- LaAgSbF (P4/nmm): r²SCAN Bader volume averaged over La sites 21.2 Å^3, Bader volume averaged over Ag sites 20.2 Å^3, Bader volume averaged over Sb sites 31.2 Å^3, Bader volume averaged over F sites 13.2 Å^3
- Pd₅GaSi (P4/mmm): r²SCAN Bader volume averaged over Pd sites 16.4 Å^3, Bader volume averaged over Ga sites 12.3 Å^3, Bader volume averaged over Si sites 9.8 Å^3